First-principles data

formula	symmetry	method	remark	highest Γ-point phonon frequency [1/cm]
hexagonal IrTiGe	P-62m, No. 189	GGA-PBEsol	without LO-TO splitting	300
tetragonal Y$_5$Se$_4$S	I4/mmm, No. 139	PET-OMAD-S (machine-learned potential)	without LO-TO splitting	299
rhombohedral Fe$_4$Ni$_3$Co	R3m, No. 160	EAM (force field)	without LO-TO splitting	296
NbV4Au5	P4/mmm	PET-OMat-S (machine-learned potential)	without LO-TO splitting	210
tetragonal AuNi$_2$V$_2$	P4/mbm, No. 127	SevenNet-l3i5 (machine-learned potential)	without LO-TO splitting	305
monoclinic In$_4$Au$_5$Ni	C2/m, No. 12	PET-OMat-S (machine-learned potential)	without LO-TO splitting	188
tetragonal ZnPb$_4$Se$_2$Te$_3$	I4mm, No. 107	GGA-PBEsol	without LO-TO splitting	154
tetragonal Al$_2$W$_2$Ti	P4/mbm, No. 127	HSE12	without LO-TO splitting	546